{"compound": "4H-SiC", "space_group": "P63mc", "system": "Mg on Si's site next to P on C's site, 4H polytype, charge 0, spin 1/2, on the quasi-cubic site of C and the quasi-cubic site of Si, about Cs symmetry, nucleus: C with 3 Si at 1.81 to 1.82 Å and 1 Mg at 2.03 Å, 3.56 Å from the atom with the most spin, mean of 2 alike", "method": "PBEsol on HSE06 geometries", "isotropic ¹³C hyperfine coupling constant [MHz]": 3.42, "axial component b of the carbon-13 hyperfine tensor (A∥ = a + 2b) [MHz]": 5.49, "atomic spin population (Voronoi partitioning) [electrons]": 0.056}
{"compound": "silicon-doped 2H-WSe₂ (P63/mmc) at a doping level of 6.7×10²⁰ atoms/cm³ (2.08% Se-site substitution)", "system": "layered bulk, neutral dopants in a periodic supercell, undoped r2SCAN+rVV10 lattice parameters, without SOC", "method": "TASK on r²SCAN+rVV10 geometries", "remark": "not checked against measurements", "theoretical centroid of the Si p-derived gap state above the VBM [eV]": 0.86, "theoretical minimum energy of the Si p in-gap band above the VBM [eV]": 0.81, "theoretical top of the Si p level in the gap, above the valence band edge [eV]": 0.99, "occupied fraction of the Si p-like level inside the energy gap [%]": 0.0, "Si site projection of the Si p impurity level in the gap [%]": 27}
{"compound": "TiO₂ in the rutile structure with Sc on 2 of the Ti sites and 1 O site left vacant in 24 formula units", "system": "lowest-energy arrangement identified, zero stress, space group P1, ideal rutile cell setting with a ≤ b", "method": "DFT (LDA)", "remark": "the same calculation in r2SCAN+rVV10 missed its lab check; the cell is polar, so this may be a frozen ferroelectric's response; undoped rutile TiO2 comes out much too soft", "soft-mode frequency along the a axis [1/cm]": 37, "b-axis soft-mode frequency [1/cm]": 37, "frequency of the soft mode polarized along c [1/cm]": 76, "soft-mode fraction of the ionic dielectric constant along a": 0.48, "Δε_soft/ε_ion along b": 0.44, "soft-mode fraction of the ionic dielectric constant along c": 0.13}
{"compound": "SiO₂ (amorphous, 4.1 surface OH per nm²)", "system": "C atom (in a molecule with no bond to the surface; bonded to 3 H and Si; one of 3 alike) of intact adsorbed SiMe3(OH), coverage 0.69 × 10¹⁴ cm⁻²", "method": "PBEsol ΔSCF on r²SCAN+rVV10 geometries", "remark": "its lab check passed, but had no case like this; one small patch, and a learned potential made the glass; the surface is metastable, as it has a lower form", "E_B(C 1s) (adsorbate-free surface E_vac = 0, calibrated to one experimental line) [eV]": 289.43}
{"compound": "Al₃Sc", "space_group": "Pm3̄m", "system": "L1_2 structure, equibiaxial tension in the (111) plane with equal in-plane strains, free along the normal", "method": "DFT-r2SCAN", "remark": "past the first instability in r2SCAN", "minimum phonon frequency over q-points commensurate with a small supercell at a biaxial strain of 12% (excluding acoustic modes at Γ, imaginary given as negative) [THz]": -2.01, "minimum phonon frequency over q-points commensurate with a small supercell at a biaxial strain of 14% (excluding acoustic modes at Γ, imaginary given as negative) [THz]": -2.97}
{"compound": "wz-ZnO:Na,B with 8.33% Na and 8.33% B as percentages of all cation sites", "system": "zero stress, single Zn₄₀Na₄B₄O₄₈ SQS, monodomain state", "method": "r²SCAN+rVV10", "remark": "not checked against measurements", "e33 [C m⁻²]": 1.49, "e31 [C m⁻²]": -0.44, "e15 [C m⁻²]": -0.47, "effective thin-film piezoelectric coefficient e31,f [C m⁻²]": -1.23}
{"compound": "AuAl₂", "space_group": "Fm3̄m", "system": "interstitial sulfur, ground-state site, S displaces host Au from its site, 4-fold Al coordination, ejected Au off the lattice, S from gaseous S₂", "method": "PBEsol on rescaled r²SCAN geometries", "remark": "not checked against measurements; the lowest interstitial has a host atom off its site, which may take a high barrier to reach; in the undisturbed crystal it would dissolve less, bind to vacancies more strongly and perhaps move faster", "E_sol (no ZPE) [eV]": 0.86, "impurity solution energy after r2SCAN zero-point correction [eV]": 0.88}
{"compound": "amorphous oxide of In and Zn in the atomic ratio 1:5", "system": "Zn atom (bonded to 4 O; 2.04 Å from the defect) at an O vacancy (charge 0; the missing O was bonded to 4 Zn; nearest metals Zn at 1.6 Å, Zn at 1.7 Å, Zn at 1.8 Å, Zn at 2.0 Å and Zn at 3.4 Å)", "method": "LAK on r²SCAN geometries", "remark": "such values missed their lab check; a learned potential made the glass", "⁶⁷Zn quadrupolar coupling constant C_Q [MHz]": 19.8}
{"compound": "carbon-doped oxide (SiCOH) with one CH3 per Si (amorphous Si₂₂C₂₂O₃₃H₆₆ model)", "system": "reaction Si-O + H2S → Si-SH + H-O of one molecule with one Si-O bond, for one representative 1.61 Å Si–O bond, attacked Si coordinated by 3 O and 1 C, leaving O by 2 Si, Si–O–Si angle 149°", "method": "PBE0-D3(BJ) on r²SCAN+rVV10 geometries", "remark": "the glass is a bond-switching model; a higher saddle may lie on the way", "theoretical Γ-point band gap of the cell at the transition state [eV]": 6.54}
{"compound": "amorphous oxide of In and Zn in the atomic ratio 1:1", "system": "O atom (bonded to 4 In; 3.45 Å from the defect) at an O vacancy holding one H (charge -1; as H on metal; the missing O was bonded to 1 In and 3 Zn; nearest metals Zn at 2.2 Å, Zn at 2.2 Å, Zn at 2.2 Å, In at 2.3 Å and Zn at 2.7 Å)", "method": "HSE06 on r²SCAN geometries", "remark": "such values missed their lab check; a learned potential made the glass; it may ionize in a larger cell; metals trap two of the electrons, and in HSE06 such forms are almost never as stable as charge +1", "C_Q(¹⁷O) [MHz]": 1.51}
{"compound": "amorphous oxide of In and Ga in the atomic ratio 1:1", "system": "Ga atom (bonded to 4 O; 1.94 Å from the defect) at an O vacancy (charge +2; the missing O was bonded to 1 In and 2 Ga; nearest metals Ga at 1.9 Å, Ga at 2.1 Å, In at 2.4 Å, In at 3.4 Å and In at 3.6 Å)", "method": "DFT-r2SCAN", "remark": "such values missed their lab check; a learned potential made the glass", "C_Q(⁷¹Ga) [MHz]": 16.1, "quadrupolar asymmetry": 0.69}
{"compound": "β-phase Si₃N₄(0001) with 6.0 NH₂ and 6.0 NH per nm² and 5.3 HCl per nm² adsorbed on it", "system": "removal of one surface atom as SiCl4(g), 1.50 nm² supercell", "method": "RPBE//r²SCAN+rVV10", "remark": "not checked against measurements; an upper bound", "removal energy at the easiest site found, with any ligands taken from the surface [eV]": 4.69}
{"compound": "solute Sn at the Σ11 (113) [11̄0] symmetric tilt boundary of a bcc Mo bicrystal", "system": "substitutional at Mo site, 1.01 solute atoms/nm²", "method": "r²SCAN + Landauer transport", "remark": "this method missed its lab check on pure metals' clean boundaries; may not be converged; the boundary changed form in its last relaxation", "added area-specific resistance vs. the undoped boundary [fΩ m²]": 0.013, "RA product [fΩ m²]": 0.871, "mean electron reflection probability [%]": 51.5, "area-normalised Landauer conductance, G/A [×10¹⁵ S/m²]": 0.5913}
{"compound": "monoclinic HfO2", "space_group": "P21/c", "system": "Si on Hf's site next to interstitial Cu, charge 0, spin 1/2, about C1 symmetry, nucleus: O with 1 Cu at 2.02 Å and 3 Hf at 2.13 to 2.22 Å, 2.02 Å from the atom with the most spin", "method": "DFT-HSE06", "¹⁷O principal hyperfine coupling constant (smallest in magnitude) [MHz]": -29.5, "intermediate-magnitude principal value of the ¹⁷O hyperfine tensor [MHz]": -29.8, "¹⁷O A-tensor eigenvalue of largest magnitude [MHz]": -56.0, "core correction A_1c to the ¹⁷O Fermi-contact hyperfine coupling [MHz]": 6.73}
{"compound": "perovskite cell of 8 PbTiO₃ units with 2 of its titanium atoms replaced by zirconium", "system": "one quasirandom cell at its zero-stress lattice parameters, P4mm space group, pseudocubic axes ordered a ≤ b ≤ c", "method": "DFT (LDA)", "remark": "not checked against measurements; functionals give different forms of the perovskite cell; includes local shifts around the defects", "avg. Ti polar shift ∥ a [Å]": 0.000, "average b-axis polar displacement of titanium atoms [Å]": 0.000, "average polar displacement of Ti along c [Å]": 0.340}
{"compound": "SiH3(NMe2) adsorbed on bare tetragonal SrTiO3(001), TiO2-ended", "system": "associative (non-dissociative) adsorption at 0.83 nm⁻²", "method": "r²SCAN+rVV10", "remark": "the real surface's reconstruction is left out", "shortest interfacial N-Ti bond, adsorbate N to substrate Ti [Å]": 2.13, "shortest interfacial H-Ti bond, adsorbate H to substrate Ti [Å]": 1.83, "shortest interfacial Si-O bond, adsorbate Si to substrate O [Å]": 1.68, "largest Si-H bond length change upon adsorption [Å]": 0.218, "largest Si-N bond length change upon adsorption [Å]": 0.201, "largest C-N bond length change upon adsorption [Å]": 0.023}